First-principles data

Compound, Symmetry, Method, Result
cubic CuFeCr₄Se₈, F-43m, r²SCAN + spin-orbit coupling, local orbital moment on Cu for spin quantisation along the a axis 0.010 Bohr magnetons; local orbital moment on Fe for spin quantisation along the a axis 0.073 Bohr magnetons; local orbital moment on Cr for spin quantisation along the a axis -0.006 Bohr magnetons
orthorhombic CrFeIr₂, Pmmm, r²SCAN + spin-orbit coupling, local orbital moment on Cr for spin quantisation along the a axis 0.076 Bohr magnetons; local orbital moment on Fe for spin quantisation along the a axis 0.072 Bohr magnetons; m_orb(Cr) for M ∥ c 0.077 Bohr magnetons; m_orb(Fe) for M ∥ c 0.081 Bohr magnetons